DFT results

compound	space group	system	theory	IR intensity of the strongest mode between 50 and 350 cm⁻¹ [km/mol per formula unit]	volume-normalised total infrared band strength in the range 50–350 cm⁻¹ [km/mol per Å³]	IR intensity ratio I_max(50–350 cm⁻¹)/I_total(full spectrum) [%]	maximum zone-center phonon frequency without the nonanalytic correction [cm^-1]
trisodium phosphate (Na3PO4)	Pmn21, #31	window: 50 350	r2SCAN	110	6.54	4	1041